First-principles data

At the r²SCAN+rVV10 level, a free-standing HfO2 slab (parent phase: polar orthorhombic Pca21, orientation: (110), cation layers: 8) (polar axis c, with 3 HF taken up on each face per 36 Å² cell) (remark: not checked against measurements) shows an ECN of cation layer 1 from each surface, averaged over the two sides of 6.6, an ECN of cation layer 2 from each surface, averaged over the two sides of 6.6, an ECN of cation layer 3 from each surface, averaged over the two sides of 6.8 and an ECN of cation layer 4 from each surface, averaged over the two sides of 6.8.